Relaxed structures from a DFT study of these cases:
- an O vacancy with 2 N in place of 2 O beside it near the interface of amorphous ZrO2 on amorphous Al2O3
- an O vacancy near the interface of amorphous ZrO2 on amorphous Al2O3

They can include metastable forms and reference structures, such as a clean host or a free molecule. Learned potentials proposed many of the starting structures, and made any amorphous part.

A periodic cell (Al52N2O155Zr40, charge -4), relaxed in r2SCAN:
249
Lattice="11 0 0 0 11 0 0 0 23.5601" pbc="T T T"
O 0.696 4.499 0.074
Zr 0.023 6.574 0.138
Al 3.252 7.14 0.079
Zr 4.62 2.234 0.437
O 6.91 7.212 0.391
Zr 1.114 9.477 0.413
O 9.597 3.062 0.492
O 3.707 5.421 0.531
O 2.314 0.169 0.554
Zr 8.133 1.722 0.847
O 10.172 8.381 0.963
Zr 4.511 9.959 1.069
O 1.702 7.539 1.217
Zr 8.027 8.689 1.22
O 4.36 7.777 1.406
O 8.579 10.887 1.436
O 7.382 4.987 1.525
O 0.847 1.938 1.636
O 6.302 9.792 1.805
Zr 5.354 5.844 1.876
O 4.36 1.064 1.999
O 4.971 3.673 1.969
Zr 10.979 3.811 2.138
O 10.333 5.836 2.072
O 0.784 9.83 2.38
O 6.968 1.652 2.596
O 3.324 9.874 2.713
Zr 2.075 0.604 2.757
Zr 10.492 8.023 3.016
O 1.622 4.263 3.068
Zr 8.374 5.495 3.237
O 8.547 9.085 3.245
O 6.657 6.823 3.307
Zr 2.894 7.938 3.262
O 3.906 6.175 3.371
O 9.476 3.631 3.526
Zr 7.408 10.798 3.467
Zr 5.185 2.442 3.593
O 1.22 7.017 3.916
O 3.287 1.617 4.106
O 9.048 0.804 4.224
O 6.875 3.974 4.174
O 9.387 6.96 4.429
O 0.961 0.759 4.456
O 6.033 9.581 4.488
Zr 2.611 5.021 4.588
O 4.36 3.947 4.699
Zr 7.472 7.979 4.927
Zr 8.333 2.603 4.986
O 10.894 8.991 4.972
O 6.459 1.509 5.178
O 3.382 8.421 5.162
Zr 10.367 10.848 5.53
O 1.785 3.417 5.656
O 7.462 6.026 5.69
O 8.422 9.749 5.691
Zr 2.314 1.424 5.962
Zr 5.831 4.773 5.959
Zr 10.897 7.19 6.043
Zr 4.755 9.473 6.145
O 1.607 5.932 6.2
O 4.124 0.442 6.28
O 10.017 1.998 6.308
O 10.206 5.171 6.294
O 4.18 5.965 6.468
O 7.702 3.541 6.682
O 6.475 8.331 6.688
O 1.265 10.89 6.783
O 4.865 3.317 7.201
Zr 0.736 4.158 7.237
Zr 5.768 1.473 7.423
O 9.281 7.392 7.378
Zr 8.503 5.384 7.516
O 1.084 8.102 7.491
Zr 7.805 9.69 7.639
O 9.909 10.483 7.608
O 7.776 0.836 7.724
Zr 2.886 6.922 7.685
O 1.587 2.346 7.925
O 5.807 10.402 7.885
O 6.456 5.369 7.989
O 3.752 8.778 7.982
Zr 9.544 1.645 8.274
O 10.011 3.766 8.455
Zr 0.723 9.884 8.474
O 1.579 5.455 8.593
O 4.028 1.098 8.849
Zr 5.137 4.3 9.031
O 6.221 2.51 9.198
O 4.087 6.12 9.421
O 8.38 9.205 9.515
Zr 4.346 10.144 9.512
O 10.981 0.759 9.552
O 8.685 5.684 9.571
O 2.215 10.517 9.749
Zr 2.274 1.812 9.771
O 3.286 3.672 9.849
O 5.765 8.542 10.132
O 0.09 8.773 10.121
O 8.965 2.212 10.191
Zr 9.416 7.519 10.232
O 2.306 7.434 10.367
O 5.928 0.066 10.548
Zr 2.147 5.334 10.549
O 0.904 3.624 10.599
Zr 9.668 4.109 10.61
Zr 4.417 7.407 11.048
Zr 5.686 1.965 11.092
O 5.689 4.138 11.066
O 10.812 5.98 11.141
Zr 7.25 9.646 11.325
O 3.636 9.253 11.424
Zr 10.201 0.902 11.498
O 3.78 1.563 11.459
Zr 1.555 8.991 11.612
O 1.353 1.389 11.75
N 8.474 7.851 11.892
O 8.256 0.361 11.996
O 8.287 4.506 12.095
Al 6.587 5.078 12.219
O 3.404 5.955 12.202
O 10.285 2.798 12.328
Al 1.02 3.113 12.347
O 10.962 10.148 12.343
Al 2.809 1.137 12.899
Al 0.003 6.159 12.915
O 6.489 2.079 12.951
O 1.246 7.451 13.043
O 1.117 4.76 13.095
Al 7.068 7.472 13.059
N 6.378 9.178 13.092
O 2.131 10.442 13.439
Al 8.112 1.325 13.566
O 2.287 2.742 13.6
Al 2.819 6.553 13.804
O 4.273 0.602 13.876
O 9.832 0.757 13.886
Al 8.502 4.513 14.014
O 6.695 4.661 13.981
O 9.686 5.827 13.968
Al 0.322 10.673 14.093
O 3.555 8.173 14.206
Al 5.633 1.533 14.409
O 8.652 2.812 14.481
Al 3.61 9.982 14.459
O 4.431 5.866 14.687
O 7.035 0.49 14.796
Al 1.63 4.015 14.826
Al 6.757 9.72 14.794
O 6.741 7.276 14.932
Al 10.237 2.106 15.109
O 0.836 1.145 15.151
Al 4.899 7.546 15.246
Al 5.513 4.644 15.27
O 2.002 5.782 15.253
O 10.778 9.62 15.404
O 5.27 2.859 15.525
O 10.921 3.769 15.452
O 5.157 9.479 15.595
O 8.158 9.176 15.78
O 8.37 5.227 16.008
O 3.027 10.738 15.971
Al 8.156 7.301 16.1
Al 2.197 1.287 16.236
O 2.457 3.137 16.178
O 9.919 7.111 16.436
O 9.581 1.191 16.5
Al 10.206 5.193 16.463
Al 9.265 10.389 16.518
Al 0.02 8.452 16.699
O 4.302 7.342 16.908
Al 2.223 6.218 16.984
O 5.855 4.854 17.071
Al 4.349 10.287 17.182
Al 5.476 2.433 17.295
O 1.601 7.898 17.32
O 5.216 0.771 17.368
Al 7.657 4.6 17.511
O 0.661 5.481 17.469
O 7.224 2.806 17.572
O 7.316 7.207 17.704
Al 8.474 1.601 17.768
O 10.301 9.697 17.819
O 7.98 10.924 17.834
O 2.418 1.504 17.952
Al 2.511 3.344 17.966
Al 5.587 7.644 18.048
O 9.563 4.297 18.058
O 3.147 5.156 18.078
O 5.522 9.366 18.297
O 2.963 10.049 18.396
O 4.356 3.139 18.56
Al 4.867 4.963 18.612
Al 2.122 8.63 18.852
Al 6.931 10.157 18.983
O 1.114 3.521 19.105
Al 0.086 5.032 19.146
O 7.616 5.082 19.239
O 9.132 1.985 19.332
O 5.285 6.554 19.367
Al 10.653 10.344 19.441
Al 2.646 0.475 19.457
Al 7.997 6.912 19.457
O 9.739 6.768 19.593
O 0.818 0.597 19.763
Al 8.799 3.78 19.755
O 7.691 8.778 19.782
O 0.655 8.941 19.793
O 1.126 6.198 20.094
O 3.031 7.902 20.142
O 6.691 0.393 20.289
Al 0.943 2.293 20.374
O 5.32 4.386 20.398
O 2.701 1.989 20.458
Al 10.994 7.492 20.545
Al 3.948 3.185 20.566
O 9.424 10.712 20.622
Al 8.266 1.216 20.747
O 10.226 4.211 20.715
O 3.719 10.619 20.756
O 7.819 2.987 21.036
Al 2.675 6.289 20.975
Al 5.677 6.019 21.164
O 7.249 6.865 21.178
O 2.967 4.51 21.32
Al 5.255 0.246 21.449
Al 3.939 8.851 21.378
Al 7.221 8.595 21.501
O 5.037 2.181 21.56
O 5.64 9.327 21.655
Al 6.362 3.384 21.841
O 4.301 6.924 21.906
O 0.405 2.388 22.077
O 10.992 8.006 22.219
Al 9.457 10.524 22.404
O 8.425 0.945 22.505
Al 10.305 3.845 22.544
O 6.319 4.991 22.554
O 1.926 6.349 22.613
O 8.347 9.194 22.684
O 9.358 5.484 22.934
O 3.099 8.916 23.013
Al 2.467 4.545 23.097
O 0.027 10.931 23.062
O 5.087 0.321 23.219
O 2.744 2.773 23.407
Al 1.241 1.523 23.475
O 6.567 2.635 23.49
Al 7.67 5.693 23.462

A periodic cell (Al52N2O155Zr40, charge -3, net moment 1 μB), relaxed in r2SCAN:
249
Lattice="11 0 0 0 11 0 0 0 23.5601" pbc="T T T"
O 0.691 4.5 0.096
Zr 0.013 6.562 0.136
Al 3.252 7.134 0.077
Zr 4.617 2.238 0.427
O 6.966 7.229 0.424
Zr 1.105 9.469 0.393
O 9.589 3.073 0.505
O 3.703 5.413 0.536
O 2.301 0.159 0.561
Zr 8.124 1.735 0.839
O 10.144 8.342 0.991
Zr 4.495 9.965 1.063
O 1.68 7.536 1.228
Zr 8.016 8.79 1.156
O 4.358 7.77 1.407
O 8.592 10.891 1.406
O 0.843 1.945 1.647
O 7.389 4.99 1.56
O 6.302 9.797 1.795
Zr 5.342 5.821 1.878
O 4.341 1.06 1.99
O 4.973 3.661 1.981
Zr 10.981 3.82 2.149
O 10.271 5.85 2.069
O 0.772 9.812 2.381
O 6.948 1.608 2.582
O 3.321 9.867 2.712
Zr 2.071 0.601 2.76
Zr 10.556 8.039 3.027
O 1.603 4.296 3.085
O 8.528 9.025 3.195
Zr 8.298 5.411 3.344
O 6.639 6.782 3.333
Zr 2.921 7.929 3.26
O 3.909 6.151 3.371
Zr 7.423 10.787 3.508
Zr 5.185 2.402 3.585
O 9.48 3.622 3.552
O 1.216 7.048 3.91
O 3.286 1.605 4.105
O 9.085 0.794 4.176
O 6.891 3.933 4.171
O 9.389 6.943 4.378
O 0.968 0.749 4.461
O 6.028 9.552 4.467
Zr 2.637 4.999 4.617
O 4.378 3.916 4.698
Zr 7.482 7.962 4.92
Zr 8.349 2.558 5.008
O 10.866 8.986 4.954
O 6.498 1.454 5.149
O 3.389 8.401 5.158
Zr 10.372 10.852 5.532
O 7.493 5.97 5.631
O 8.39 9.789 5.64
O 1.8 3.403 5.666
Zr 2.325 1.405 5.975
Zr 5.825 4.758 5.965
Zr 10.889 7.18 6.035
Zr 4.765 9.459 6.14
O 1.607 5.925 6.19
O 4.139 0.429 6.269
O 10.004 1.962 6.304
O 10.212 5.169 6.298
O 4.166 5.937 6.446
O 7.71 3.518 6.688
O 6.483 8.301 6.669
O 1.266 10.874 6.779
O 4.883 3.302 7.2
Zr 0.745 4.15 7.249
O 9.232 7.409 7.292
Zr 5.772 1.453 7.456
Zr 8.507 5.365 7.509
O 1.066 8.086 7.486
Zr 7.817 9.664 7.627
O 9.906 10.456 7.591
O 7.777 0.816 7.743
Zr 2.881 6.917 7.683
O 1.578 2.329 7.926
O 5.816 10.371 7.873
O 6.455 5.371 7.959
O 3.749 8.767 7.968
Zr 9.54 1.632 8.292
O 10.012 3.753 8.446
Zr 0.721 9.875 8.482
O 1.582 5.452 8.589
O 4.039 1.087 8.833
Zr 5.144 4.297 9.038
O 6.23 2.508 9.206
O 4.096 6.118 9.413
O 8.701 5.692 9.549
O 8.377 9.184 9.503
Zr 4.348 10.131 9.51
O 10.96 0.731 9.553
O 2.22 10.522 9.735
Zr 2.285 1.812 9.776
O 3.295 3.67 9.825
O 5.764 8.539 10.126
O 0.093 8.766 10.126
O 8.965 2.213 10.193
Zr 9.419 7.518 10.256
O 2.311 7.43 10.358
O 5.928 0.064 10.535
O 0.917 3.622 10.594
Zr 9.671 4.109 10.616
Zr 2.154 5.335 10.553
Zr 4.422 7.405 11.049
Zr 5.702 1.959 11.105
O 5.693 4.136 11.065
O 10.814 5.974 11.144
Zr 7.248 9.647 11.326
O 3.636 9.252 11.415
Zr 10.2 0.899 11.509
O 3.788 1.569 11.451
Zr 1.558 8.986 11.622
O 1.361 1.388 11.741
N 8.476 7.857 11.906
O 8.25 0.366 11.996
O 8.29 4.512 12.09
Al 6.588 5.077 12.224
O 3.407 5.95 12.197
O 10.292 2.802 12.322
Al 1.028 3.113 12.346
O 10.966 10.148 12.345
Al 2.816 1.138 12.897
Al 0.008 6.155 12.92
O 6.492 2.088 12.961
O 1.251 7.45 13.038
O 1.127 4.761 13.092
Al 7.064 7.474 13.064
N 6.375 9.183 13.087
O 2.135 10.444 13.438
Al 8.114 1.329 13.574
O 2.291 2.74 13.599
Al 2.826 6.55 13.804
O 4.281 0.602 13.869
O 9.839 0.764 13.877
Al 8.504 4.521 14.03
O 6.696 4.662 13.984
O 9.688 5.832 13.967
Al 0.328 10.677 14.097
O 3.559 8.175 14.199
Al 5.634 1.534 14.415
O 8.658 2.816 14.48
Al 3.615 9.985 14.461
O 4.434 5.868 14.682
O 7.037 0.491 14.798
Al 1.634 4.02 14.828
Al 6.756 9.721 14.794
O 6.741 7.283 14.93
Al 10.244 2.113 15.109
O 0.839 1.15 15.153
Al 4.896 7.548 15.246
Al 5.511 4.643 15.272
O 2.005 5.788 15.254
O 10.778 9.623 15.403
O 5.268 2.858 15.533
O 10.925 3.776 15.454
O 5.156 9.481 15.597
O 8.158 9.181 15.78
O 8.373 5.229 16.005
O 3.035 10.753 15.971
Al 8.157 7.309 16.1
Al 2.199 1.297 16.239
O 2.462 3.146 16.18
O 9.918 7.115 16.442
O 9.585 1.197 16.496
Al 10.213 5.202 16.469
Al 9.265 10.395 16.516
Al 0.02 8.456 16.7
O 4.29 7.338 16.906
Al 2.236 6.23 16.986
O 5.851 4.862 17.072
Al 4.344 10.296 17.186
Al 5.478 2.436 17.305
O 1.6 7.907 17.327
O 5.225 0.772 17.394
Al 7.653 4.615 17.509
O 0.671 5.491 17.473
O 7.225 2.819 17.567
O 7.308 7.209 17.7
Al 8.476 1.615 17.759
O 10.301 9.704 17.817
O 7.98 10.938 17.827
O 2.424 1.516 17.955
Al 2.511 3.356 17.968
Al 5.577 7.645 18.046
O 9.568 4.32 18.066
O 3.15 5.162 18.087
O 5.509 9.366 18.296
O 2.957 10.059 18.401
O 4.362 3.148 18.578
Al 4.87 4.97 18.618
Al 2.116 8.639 18.858
Al 6.915 10.179 18.962
O 1.118 3.531 19.112
Al 0.091 5.039 19.146
O 7.61 5.095 19.239
O 9.122 2.006 19.328
O 5.278 6.562 19.374
Al 10.652 10.358 19.432
Al 2.641 0.485 19.459
Al 7.991 6.926 19.451
O 9.728 6.793 19.613
O 0.814 0.611 19.763
Al 8.797 3.798 19.755
O 7.682 8.8 19.762
O 0.652 8.958 19.805
O 1.115 6.209 20.107
O 3.024 7.908 20.151
O 6.681 0.403 20.287
Al 0.942 2.304 20.379
O 5.323 4.398 20.422
O 2.699 1.993 20.469
Al 3.947 3.191 20.566
Al 10.99 7.51 20.556
O 9.418 10.738 20.607
Al 8.251 1.24 20.733
O 10.226 4.214 20.722
O 3.713 10.623 20.765
O 7.811 3.008 21.038
Al 2.669 6.292 20.976
Al 5.677 6.038 21.173
O 7.243 6.89 21.176
O 2.962 4.513 21.324
Al 5.248 0.257 21.448
Al 3.934 8.858 21.381
Al 7.218 8.621 21.471
O 5.032 2.193 21.576
O 5.635 9.335 21.672
Al 6.354 3.412 21.839
O 4.294 6.933 21.92
O 0.402 2.393 22.087
O 0.003 8.025 22.242
Al 9.464 10.564 22.376
O 8.422 0.972 22.497
Al 10.299 3.842 22.546
O 6.321 5.017 22.579
O 1.921 6.346 22.62
O 8.35 9.231 22.654
O 9.358 5.488 22.935
O 3.089 8.918 23.024
Al 2.46 4.542 23.097
O 0.025 10.937 23.065
O 5.086 0.327 23.222
O 2.737 2.772 23.416
Al 1.238 1.527 23.482
O 6.564 2.657 23.494
Al 7.68 5.693 23.489

A periodic cell (Al52N2O155Zr40, charge -2), relaxed in r2SCAN:
249
Lattice="11 0 0 0 11 0 0 0 23.5601" pbc="T T T"
O 0.688 4.504 0.119
Zr -0.001 6.553 0.139
Al 3.259 7.129 0.069
Zr 4.611 2.247 0.421
Zr 1.098 9.464 0.372
O 9.585 3.09 0.516
O 3.701 5.403 0.538
O 7.072 7.252 0.485
O 2.294 0.15 0.559
Zr 8.109 1.773 0.831
O 10.079 8.285 1.028
Zr 4.476 9.976 1.05
Zr 8.014 8.919 1.079
O 1.645 7.542 1.248
O 4.363 7.759 1.404
O 8.614 10.92 1.371
O 7.403 4.977 1.584
O 0.841 1.947 1.655
O 6.301 9.82 1.776
Zr 5.33 5.789 1.88
O 4.319 1.058 1.982
O 4.979 3.651 1.997
O 10.223 5.856 2.069
Zr 10.991 3.819 2.16
O 0.748 9.807 2.371
O 6.933 1.57 2.572
O 3.311 9.856 2.701
Zr 2.069 0.597 2.763
Zr 10.63 8.043 3.033
O 1.594 4.318 3.097
O 8.503 8.936 3.118
O 6.635 6.723 3.348
Zr 2.962 7.912 3.258
Zr 8.242 5.328 3.407
O 3.924 6.12 3.371
Zr 7.43 10.765 3.534
Zr 5.183 2.361 3.586
O 9.484 3.613 3.574
O 1.234 7.059 3.905
O 9.109 0.769 4.145
O 3.286 1.588 4.107
O 6.909 3.88 4.189
O 9.389 6.913 4.33
O 6.03 9.519 4.445
O 0.975 0.733 4.464
Zr 2.658 4.977 4.646
O 4.395 3.884 4.699
Zr 7.495 7.931 4.905
O 10.848 8.967 4.93
Zr 8.363 2.503 5.031
O 6.528 1.391 5.122
O 3.404 8.38 5.148
Zr 10.382 10.841 5.533
O 7.507 5.923 5.607
O 8.381 9.786 5.589
O 1.812 3.384 5.673
Zr 2.335 1.381 5.99
Zr 5.814 4.739 5.982
Zr 10.874 7.159 6.032
Zr 4.777 9.44 6.139
O 1.602 5.911 6.186
O 4.152 0.411 6.259
O 10.003 1.924 6.301
O 10.212 5.156 6.301
O 4.15 5.907 6.43
O 6.491 8.272 6.647
O 7.722 3.484 6.699
O 1.268 10.849 6.774
O 4.896 3.279 7.204
O 9.198 7.409 7.233
Zr 0.749 4.133 7.259
Zr 5.772 1.426 7.488
Zr 8.507 5.334 7.509
O 1.049 8.065 7.481
Zr 7.829 9.631 7.612
O 9.904 10.424 7.573
O 7.78 0.789 7.744
Zr 2.869 6.906 7.69
O 1.572 2.306 7.926
O 6.451 5.356 7.948
O 5.824 10.338 7.867
O 3.744 8.751 7.955
Zr 9.534 1.615 8.305
O 10.011 3.733 8.439
Zr 0.717 9.86 8.49
O 1.579 5.439 8.589
O 4.043 1.068 8.819
Zr 5.145 4.282 9.054
O 6.235 2.494 9.217
O 4.099 6.107 9.406
O 8.711 5.688 9.534
O 8.372 9.159 9.488
Zr 4.348 10.112 9.511
O 10.94 0.699 9.553
O 2.22 10.517 9.727
Zr 2.293 1.806 9.782
O 3.294 3.663 9.812
O 5.763 8.529 10.122
O 0.093 8.756 10.129
O 8.963 2.207 10.194
O 2.312 7.423 10.341
Zr 9.419 7.509 10.27
O 5.926 0.054 10.523
O 0.919 3.615 10.591
Zr 9.67 4.103 10.625
Zr 2.151 5.332 10.559
Zr 4.426 7.394 11.046
Zr 5.719 1.943 11.122
O 5.693 4.124 11.071
O 10.814 5.967 11.145
Zr 7.248 9.642 11.326
O 3.797 1.566 11.443
O 3.636 9.242 11.407
Zr 10.197 0.892 11.519
Zr 1.559 8.981 11.628
O 1.366 1.384 11.734
N 8.477 7.857 11.913
O 8.241 0.368 11.998
O 8.291 4.512 12.09
Al 6.586 5.068 12.233
O 3.405 5.947 12.194
O 10.295 2.799 12.319
Al 1.031 3.109 12.347
O 10.972 10.146 12.346
Al 2.824 1.138 12.895
Al 0.009 6.153 12.923
O 6.499 2.096 12.974
O 1.254 7.447 13.03
O 1.128 4.76 13.089
Al 7.062 7.472 13.067
N 6.374 9.184 13.084
O 2.141 10.446 13.439
Al 8.117 1.331 13.583
O 2.297 2.741 13.595
Al 2.831 6.552 13.805
O 4.292 0.602 13.858
O 9.845 0.767 13.874
O 6.695 4.659 13.992
O 9.686 5.84 13.966
Al 8.504 4.528 14.05
Al 0.336 10.681 14.101
O 3.562 8.179 14.195
Al 5.636 1.536 14.423
O 8.665 2.82 14.482
Al 3.622 9.991 14.463
O 4.436 5.868 14.678
O 7.038 0.491 14.804
Al 1.637 4.03 14.827
Al 6.757 9.72 14.795
O 6.74 7.291 14.929
O 0.845 1.159 15.15
Al 10.252 2.122 15.107
Al 4.895 7.549 15.245
Al 5.504 4.639 15.278
O 2.007 5.799 15.253
O 10.782 9.629 15.403
O 10.929 3.787 15.456
O 5.264 2.85 15.55
O 5.155 9.484 15.6
O 8.161 9.187 15.78
O 8.377 5.234 16.003
O 3.051 10.778 15.97
Al 8.159 7.319 16.098
Al 2.202 1.315 16.239
O 2.467 3.161 16.179
O 9.918 7.121 16.447
O 9.599 1.208 16.496
Al 10.221 5.215 16.474
Al 9.266 10.406 16.514
Al 0.021 8.463 16.701
O 4.274 7.333 16.901
Al 2.254 6.249 16.985
O 5.846 4.877 17.074
Al 4.337 10.308 17.194
Al 5.484 2.436 17.323
O 1.599 7.919 17.336
O 5.244 0.768 17.448
Al 7.647 4.637 17.509
O 0.684 5.504 17.475
O 7.228 2.839 17.564
Al 8.483 1.637 17.749
O 7.299 7.214 17.692
O 10.3 9.711 17.816
O 7.98 10.963 17.815
O 2.436 1.535 17.956
Al 2.513 3.374 17.967
Al 5.566 7.647 18.039
O 9.574 4.354 18.077
O 3.153 5.172 18.097
O 5.489 9.364 18.293
O 2.945 10.073 18.405
O 4.372 3.162 18.596
Al 4.873 4.982 18.625
Al 2.106 8.654 18.867
Al 6.885 10.217 18.929
O 1.125 3.545 19.115
Al 0.102 5.049 19.144
O 7.603 5.118 19.24
O 9.11 2.039 19.322
O 5.272 6.576 19.379
Al 7.982 6.954 19.444
Al 10.649 10.379 19.42
Al 2.636 0.502 19.458
O 9.712 6.834 19.641
O 7.665 8.837 19.728
O 0.81 0.632 19.756
Al 8.795 3.827 19.756
O 0.646 8.982 19.824
O 1.099 6.227 20.123
O 3.016 7.918 20.161
O 6.668 0.42 20.286
Al 0.94 2.32 20.38
O 5.322 4.421 20.45
O 2.697 2.002 20.479
Al 3.943 3.204 20.566
Al 10.983 7.537 20.575
O 9.413 10.78 20.585
Al 8.232 1.275 20.718
O 10.232 4.22 20.726
O 3.707 10.633 20.771
O 7.799 3.042 21.038
Al 2.659 6.3 20.978
Al 5.679 6.069 21.179
O 7.235 6.934 21.173
O 2.952 4.522 21.328
Al 5.239 0.278 21.446
Al 7.216 8.668 21.426
Al 3.929 8.872 21.382
O 5.026 2.213 21.589
O 5.63 9.352 21.695
Al 6.343 3.454 21.839
O 4.289 6.947 21.934
O 0.4 2.402 22.095
O 0.02 8.054 22.276
Al 9.476 10.624 22.341
O 8.422 1.017 22.487
Al 10.297 3.842 22.544
O 6.329 5.06 22.602
O 1.916 6.348 22.632
O 8.359 9.286 22.605
O 9.364 5.488 22.926
O 3.08 8.92 23.036
Al 2.452 4.543 23.097
O 0.028 10.951 23.064
O 5.083 0.343 23.225
O 2.728 2.773 23.423
Al 1.236 1.53 23.483
O 6.554 2.692 23.496
Al 7.702 5.7 23.515
